Calculated properties

formula & system & method & remark & result \\
\hline
a-HfO$_2$ with a surface OH coverage of 6.7 per nm² & reaction O-H* + Ru(EtCp)2 → O-Ru(EtCp)* + EtCpH (Ru(EtCp)2 = bis(ethylcyclopentadienyl)ruthenium) at a full inhibitor layer of butylphosphonic acid (bound by BuPO3H2 + OH* → PC4H10O3* + H2O; 3.3 per nm²), less one molecule per cell,, supercell area of 1.19 nm² & r2SCAN+rVV10 & an unconfirmed saddle; one patch of a glass that a learned potential made & Bader net atomic charge of the reacting O at the saddle point -1.25 e; Bader net atomic charge of the reacting H at the saddle point 0.06 e; Bader net atomic charge of the reacting Ru at the saddle point 0.81 e; Bader net atomic charge of the reacting C at the saddle point 0.04 e \\
a-SiO$_2$ with a surface OH coverage of 4.1 per nm² & reaction O-H* + MoOCl4 → O-MoOCl3* + HCl at a full inhibitor layer of bis(dimethylamino)dimethylsilane (bound by SiMe2(NMe2)2 + H* → SiC4H12N* + C2H7N; 2.1 per nm²), less one molecule per cell,, supercell area of 1.45 nm² & r2SCAN+rVV10 & one patch of a glass that a learned potential made; the reference layer relaxed to a lower form; the slab has a lower form & Bader net atomic charge of the reacting O at the saddle point -1.43 e; Bader net atomic charge of the reacting H at the saddle point 0.50 e; Bader net atomic charge of the reacting Mo at the saddle point 2.38 e; Bader net atomic charge of the reacting Cl at the saddle point -0.57 e \\
amorphous Al2O3 with 7.2 OH per nm² & reaction O-H* + MoO2Cl2 → O-MoO2Cl* + HCl at a full inhibitor layer of butylphosphonic acid (bound by BuPO3H2 + OH* → PC4H10O3* + H2O; 5.4 per nm²), less one molecule per cell,, 1.11 nm² cell & r2SCAN+rVV10 & one patch of a glass that a learned potential made; the reference layer relaxed to a lower form; the slab has a lower form & Bader net atomic charge of the reacting O at the saddle point -1.38 e; Bader net atomic charge of the reacting H at the saddle point 0.40 e; Bader net atomic charge of the reacting Mo at the saddle point 2.66 e; Bader net atomic charge of the reacting Cl at the saddle point -0.42 e \\
hydroxylated anatase TiO$_2$(001), with 4.7 terminal OH per nm² & etch step *Ti + *OH + HF(g) + HF(g) → *Ti-F + HF(g) + H2O(g) (HF turning OH into H2O, with a second HF as the proton's relay), cell area 1.28 nm² & r2SCAN+rVV10 & - & QTAIM charge of the reacting O atom in the transition state -1.22 e \\
amorphous MoO$_3$ slab with a surface OH density of 4.1 per nm², modeling the native oxide on molybdenum & reaction C3H9Si* + H2 → C3H10Si + H* at a full inhibitor layer of (dimethylamino)trimethylsilane (bound by SiMe3(NMe2) + H* → SiC3H9* + C2H7N; 2.7 per nm²), supercell area of 1.46 nm² & r2SCAN+rVV10 & one patch of a glass that a learned potential made & Bader net atomic charge of the reacting O at the saddle point -1.33 e; Bader net atomic charge of the reacting Si at the saddle point 2.93 e \\
MgO(111) hydroxylated to 13.1 bridging OH per nm² & reaction OH* + aniline → NHPh* + H2O (surface group's replacement), surface supercell of 0.91 nm² & r2SCAN+rVV10 & - & Bader net atomic charge on the reacting O atom, transition state -1.41 e; Bader net atomic charge on the reacting N atom, transition state -1.33 e; Bader net atomic charge on the reacting H atom, transition state 0.58 e \\
clean ruthenium (0001) surface & reaction RuO4 → RuO3* + O* at a full inhibitor layer of trimethylamine (bound by NMe3 → C3H8N* + ½ H2; 3.2 per nm²), less one molecule per cell,, supercell area of 1.57 nm² & r2SCAN+rVV10 & an unconfirmed saddle & Bader net atomic charge of the reacting O at the saddle point -0.99 e \\